[HSE06] NaCuSe₂ in Cccm, No. 66: theoretical Eg = 0.0 eV
[HSE06] K2PbIn2O6 in Cmcm: theoretical Eg = 3.1 eV
[HSE06] KLiZrSe3 in Cmcm: theoretical Eg = 1.7 eV
[HSE06] BaLaMgRuO₆ in I4̄, No. 82: theoretical Eg = 2.5 eV
[r2SCAN+rVV10] Ba₂AsCl in R3̄m, No. 166: theoretical Eg = 1.3 eV
[HSE06] NaZn2GaSe4 in I-4: theoretical Eg = 2.1 eV
[HSE06] SrPbMnS₄ in Fdd2, No. 43: theoretical Eg = 1.9 eV
[an optimally tuned hybrid with spin-orbit coupling] MgCdSe₂ in P4̄m2, No. 115: theoretical Eg = 3.1 eV